DFT results

At the PBEsol ΔSCF on r2SCAN+rVV10 geometries level, a surface Ge atom (bonded to O and 2 Ge, and to F of the adsorbate; 1.7 Å below the adsorbate-free surface's top heavy atom) beside reacted ClF3 (split into ClF (with no bond to the surface) and 2 × F (on Ge)) on Ge(100)-(2×1), with one OH and one H on each dimer, and every OH on the same side of the row (coverage 0.78 per nm²) (remark: a 3p hole stands in for the 3d one; other products may be lower) shows a binding energy Eb of the germanium 3d5/2 level with respect to the vacuum level of the surface without adsorbates (calibrated to one measured line) of 35.01 eV and a germanium 3d5/2 core-electron binding energy shift (ΔCEBE) from the same level in the substrate of 1.14 eV.